DFT results

Calculations on Sc4TiN5 (I4/mmm, no. 139) with r2SCAN yield a width of hyperbolic range of 0.00 eV and a mean interband ε2 from 800 to 2500 nm of 6.5.

With r2SCAN, we obtain for ScZn2Al (Ama2, no. 40) a width of hyperbolic range of 0.00 eV and a mean interband ε2 from 800 to 2500 nm of 40.

With r2SCAN, we obtain for Y3Ag5 (P-62m, no. 189) a width of hyperbolic range of 0.00 eV and a mean interband ε2 from 800 to 2500 nm of 42.

With r2SCAN, we obtain for Ca3Pd4Al7 (C2/m) a width of hyperbolic range of 0.00 eV and a mean interband ε2 from 800 to 2500 nm of 47.

Calculations on Zn12Bi (I4/mmm, no. 139) with r2SCAN yield a width of hyperbolic range of 0.00 eV and a mean interband ε2 from 800 to 2500 nm of 115.

Calculations on MgNiSi (Pnma, no. 62) with r2SCAN yield a width of hyperbolic range of 0.00 eV and a mean interband ε2 from 800 to 2500 nm of 39.

Calculations on MnPd4Pt (Cmmm) with r2SCAN yield a width of hyperbolic range of 0.00 eV and a mean interband ε2 from 800 to 2500 nm of 48.

With r2SCAN, we obtain for Ca4HfNb3N8 (R-3m, no. 166) a width of hyperbolic range of 0.15 eV and a mean interband ε2 from 800 to 2500 nm of 3.7.

Calculations on V3W2 (C2/m) with r2SCAN yield a width of hyperbolic range of 0.00 eV and a mean interband ε2 from 800 to 2500 nm of 32.

With r2SCAN, we obtain for TbCd3 (Cmcm) a width of hyperbolic range of 0.00 eV and a mean interband ε2 from 800 to 2500 nm of 37.

With r2SCAN, we obtain for LaPt3Si2 (C2/m, no. 12) a width of hyperbolic range of 0.00 eV and a mean interband ε2 from 800 to 2500 nm of 49.

Calculations on Ni3Sb2Se2 (C2/m) with r2SCAN yield a width of hyperbolic range of 0.00 eV and a mean interband ε2 from 800 to 2500 nm of 36.

Calculations on Zr5GeSb3 (P63/mcm) with r2SCAN yield a width of hyperbolic range of 0.00 eV and a mean interband ε2 from 800 to 2500 nm of 43.

With r2SCAN, we obtain for La5Pt2As (I4/mcm) a width of hyperbolic range of 0.00 eV and a mean interband ε2 from 800 to 2500 nm of 45.

Calculations on Ca5Al4 (C2/m, no. 12) with r2SCAN yield a width of hyperbolic range of 0.00 eV and a mean interband ε2 from 800 to 2500 nm of 30.

Calculations on YNiGa (Pnma, no. 62) with r2SCAN yield a width of hyperbolic range of 0.00 eV and a mean interband ε2 from 800 to 2500 nm of 39.